PBE+D3(BJ) gives the Ge_Sb defect in BiSbSe3 (space group R3m) (1 in 7) (remark: doubtful: the moment doesn't fit the electron count, so bands are partly filled on this k-mesh) a calculated gap between filled and empty levels of 0.000 eV. GGA-PBE predicts that Pd6Ge2Si (space group P3) has a density of states within about 0.4 eV of the Fermi level of 0.225 states/eV per atom. rSCAN gives the B_Si defect (next to 1 Si and 3 Sn) in SnSi2 (space group P-3m1) (1 in 16) a calculated widest gap near the Fermi level of 0.341 eV and a calculated gap between filled and empty levels of 0.000 eV. MACE-MPA-0 (machine-learned potential) predicts that the V_O[0] defect (4-fold site) in M'-yttrium orthotantalate (24-atom cell, from the pure elements) has a defect formation energy of 6.25 eV. GGA-PBEsol predicts that the (101) surface of Ca4SiGe (space group P4/mmm) (8.2 Å film) has a mean distance to the nearest neighbour of 3.070 Å, a distance between the film's outermost nuclei of 6.133 Å and a shortest distance between two atoms of 3.057 Å. GGA-PBE gives Li3PS2Se2(100) (space group P-421m) (12.3 Å film) an electron affinity of 3.98 eV. MACE-MPA-0 (machine-learned potential) gives Mg3Sn (space group P63/mmc) (remark: without LO-TO splitting) a top optical phonon of 215 cm-1. r²SCAN+D3(BJ) gives a sheet of Ga2TeSe (space group P-3m1) (2 layers) an electron affinity of 4.11 eV. GGA-PBE predicts that the (110) surface of potarite (PdHg) (space group P4/mmm) (12.7 Å film) has a work function of 4.41 eV. MS2 predicts that C54-titanium disilicide(001) (4.3 Å film) has a density of states within about 0.2 eV of the Fermi level of 0.713 states/eV per atom. EAM (force field) predicts that AuAg (space group R-3m) has a volume of 17.0 Å³/atom. GGA-PBEsol predicts that the (11-20) facet of MgGeN2 (magnesium germanium nitride) (space group R3m) (6.4 Å film) has an electron affinity of 4.08 eV.